Simulation summary

1. orthorhombic MgYAl4 (Immm, no. 71), (1 0 0) surface, 8.9 Å slab: MS-B86bl (remark: doubtful: it includes the strain energy of another functional's geometry) surface energy 1.08 J/m²
2. hexagonal BaPtZn (P63/mmc, no. 194), (11-20) surface, 4.4 Å slab: PET-OMat-S (machine-learned potential) surface energy 0.51 J/m²
3. tetragonal CaAg4Zn2 (I4/mmm, no. 139), (1 0 1) surface, 12.5 Å slab: r2SCAN+rVV10 surface energy 1.22 J/m²
4. rhombohedral Fe3GaAl (R-3m, no. 166), (10-11) surface, 4.2 Å slab: DFT-PBEsol surface energy 2.07 J/m²
5. orthorhombic BaPd5Ga2 (Immm, no. 71), (0 1 0) surface, 10.6 Å slab: PET-OMat-S (machine-learned potential) surface energy 1.04 J/m²
6. tetragonal SrPdAgSi2 (I-4m2, no. 119), (1 0 0) surface, 4.3 Å slab: DFT-r2SCAN surface energy 0.97 J/m²
7. tetragonal YScSn (P4/nmm, no. 129), (0 0 1) surface, 8.1 Å slab: DFT-PBEsol surface energy 0.78 J/m²
8. K2S2O5 (P21/m), (010) surface, 12.3 Å film: SevenNet-l3i5 (machine-learned potential) surface energy 0.27 J/m²